When Co2Fe4Ni3 [C2/m] is calculated with PBEsol, the density ρ is 8.895 g/cc, the mean nearest-neighbor separation is 2.440 Å, the unit cell dimension a is 12.95 Å, the lattice parameter b is 2.440 Å, the cell parameter along the c axis is 6.803 Å and the β (conventional cell) is 116.0 °. We ran HSE06 on BiK2Mg2Sb [No. 119] and found that its density ρ is 3.852 g/cc, its mean nearest-neighbor separation is 3.175 Å, its unit cell dimension a is 9.708 Å and its cell parameter along the c axis is 16.74 Å. When Al5Cu6Ta [No. 65] is calculated with r²SCAN, the density ρ is 7.214 g/cc and the mean nearest-neighbor separation is 2.522 Å. When Ni3PdSn3 [No. 8] is calculated with r²SCAN, the density ρ is 9.145 g/cc, the mean nearest-neighbor separation is 2.530 Å, the unit cell dimension a is 12.00 Å, the lattice parameter b is 4.077 Å, the cell parameter along the c axis is 5.036 Å and the β (conventional cell) is 109.8 °. We ran r²SCAN on PtZr [Pm-3m] and found that its density ρ is 12.74 g/cc, its mean nearest-neighbor separation is 2.894 Å, its unit cell dimension a is 3.342 Å and its average nearest-neighbor distance at the 8-coordinate Pt site is 2.894 Å. Experiment gives it a = 3.31 Å. When Ce4CuIn3 [No. 123] is calculated with r²SCAN, the density ρ is 8.172 g/cc, the mean nearest-neighbor separation is 3.168 Å, the unit cell dimension a is 3.258 Å, the cell parameter along the c axis is 18.54 Å and the mean first-shell distance at the Ce site is 3.292 Å. When As3CsK [No. 69] is calculated with r²SCAN, the density ρ is 3.619 g/cc, the mean nearest-neighbor separation is 2.886 Å, the unit cell dimension a is 8.778 Å, the lattice parameter b is 10.10 Å, the cell parameter along the c axis is 16.43 Å and the average nearest-neighbor distance at the 2-coordinate As site is 2.392 Å. We ran HSE06 on S4SiZr [No. 88] and found that its density ρ is 3.684 g/cc, its mean nearest-neighbor separation is 2.223 Å, its unit cell dimension a is 5.832 Å, its cell parameter along the c axis is 13.12 Å and its mean first-shell distance at the S site is 2.148 Å. When Cr2Re3 [No. 123] is calculated with r²SCAN, the density ρ is 16.43 g/cc, the mean nearest-neighbor separation is 2.576 Å, the unit cell dimension a is 2.974 Å, the cell parameter along the c axis is 15.15 Å and the mean first-shell distance at the Re site is 2.726 Å. When Ge3PbSi2 [No. 21] is calculated with r²SCAN, the density ρ is 5.502 g/cc, the mean nearest-neighbor separation is 2.465 Å, the unit cell dimension a is 5.769 Å, the lattice parameter b is 17.33 Å and the cell parameter along the c axis is 5.812 Å. We ran PBEsol on Fe2Hf4IrRh [No. 123] and found that its density ρ is 14.51 g/cc, its mean nearest-neighbor separation is 2.750 Å, its unit cell dimension a is 4.498 Å, its cell parameter along the c axis is 6.339 Å and its average nearest-neighbor distance at the 8-coordinate Hf site is 2.751 Å. When Fe5GaAl2 [P42/mmc] is calculated with PBEsol, the density ρ is 7.462 g/cc, the mean nearest-neighbor separation is 2.439 Å, the unit cell dimension a is 5.635 Å and the cell parameter along the c axis is 5.648 Å. We ran r²SCAN on Mo [Im-3m] (-1.2% uniaxial strain along [001]) and found that its density ρ is 10.23 g/cc, its mean nearest-neighbor separation is 2.725 Å, its minimum first-shell coordination distance d_min of Mo is 2.725 Å, its first-shell Mo bond distance (max.) is 2.725 Å and its average strain perpendicular to the loading direction is 0.293 %. Experimentally, unstrained Mo (Im-3m) has a density of 10220 kg/m³ (>99% pure). When TiPtO4 [C2/m] is calculated with rev-vdW-DF2, the density ρ is 7.148 g/cc, the mean nearest-neighbor separation is 2.000 Å, the unit cell dimension a is 8.956 Å, the lattice parameter b is 3.067 Å, the cell parameter along the c axis is 5.288 Å and the β (conventional cell) is 101.0 °. We ran PBEsol on Co2Fe4MnPd [No. 47] and found that its density ρ is 8.962 g/cc, its mean nearest-neighbor separation is 2.435 Å, its unit cell dimension a is 2.822 Å, its lattice parameter b is 5.729 Å, its cell parameter along the c axis is 5.759 Å and its average nearest-neighbor distance at the 12-coordinate Co site is 2.571 Å. We ran r²SCAN on BGeSi2 [No. 12] (remark: doubtful: a label or description may not fit the structure that was computed) and found that its density ρ is 3.274 g/cc, its mean nearest-neighbor separation is 2.182 Å and its average nearest-neighbor distance at the 4-coordinate B site is 2.083 Å. We ran PBEsol on Ag4CoNi2Pt [No. 107] and found that its density ρ is 11.79 g/cc, its mean nearest-neighbor separation is 2.682 Å, its unit cell dimension a is 3.795 Å, its cell parameter along the c axis is 15.71 Å and its mean first-shell distance at the Ag site is 2.835 Å. When TlSe-type InS2Tl is calculated with r²SCAN, the density ρ is 6.091 g/cc, the mean nearest-neighbor separation is 2.711 Å, the unit cell dimension a is 7.899 Å, the cell parameter along the c axis is 6.699 Å and the average nearest-neighbor distance at the 2-coordinate S site is 2.499 Å. We ran PBEsol on I3Y [No. 176] and found that its density ρ is 4.801 g/cc, its mean nearest-neighbor separation is 3.035 Å, its unit cell dimension a is 9.682 Å, its cell parameter along the c axis is 4.002 Å and its average nearest-neighbor distance at the 9-coordinate Y site is 3.369 Å. As measured, I3Y (trigonal, R-3) has a density of 4.62 g/cm³. When Hf2Ir2Zn [No. 127] is calculated with r²SCAN, the density ρ is 14.94 g/cc, the mean nearest-neighbor separation is 2.726 Å, the unit cell dimension a is 7.592 Å, the cell parameter along the c axis is 3.111 Å and the average nearest-neighbor distance at the 9-coordinate Ir site is 2.799 Å. When LiO2 [P42/mnm] is calculated with r²SCAN, the density ρ is 2.257 g/cc, the mean nearest-neighbor separation is 1.559 Å, the unit cell dimension a is 3.876 Å, the cell parameter along the c axis is 3.814 Å and the minimum distance from Li to any other atom is 2.019 Å. We ran r²SCAN on Ag2AuPdSn2 [No. 129] and found that its density ρ is 10.77 g/cc, its mean nearest-neighbor separation is 2.752 Å, its unit cell dimension a is 4.030 Å, its cell parameter along the c axis is 14.36 Å and its average nearest-neighbor distance at the 12-coordinate Ag site is 2.957 Å. When CdSe [No. 194] is calculated with rev-vdW-DF2, the density ρ is 5.713 g/cc, the mean nearest-neighbor separation is 2.669 Å, the unit cell dimension a is 4.623 Å, the cell parameter along the c axis is 6.010 Å and the average nearest-neighbor distance at the 4-coordinate Cd site is 2.753 Å. In experiments on CdSe (P63mc), the density is 5.66 g/cm³. When BiSnTe3 [No. 162] is calculated with r²SCAN+D3(BJ), the density ρ is 6.523 g/cc, the mean nearest-neighbor separation is 2.843 Å, the unit cell dimension a is 7.503 Å, the cell parameter along the c axis is 7.419 Å and the average nearest-neighbor distance at the 4-coordinate Sn site is 2.757 Å.